Calculated properties

crystal; system; functional; remark; activation energy for permeation per atom relative to triplet O2 gas [eV]; activation energy for diffusion [eV]
excess oxygen atom in a-W2N; one supercell, highest-energy transition state of the easiest percolating path, with W atoms at 1.94, 1.97 and 1.99 Å, ZPE not included; r2SCAN meta-GGA; "not checked against measurements; a cell of the glass isn't fully settled; for H in metallic glasses such barriers are mostly above the measured ones; a learned potential made the glass"; -0.49; 2.17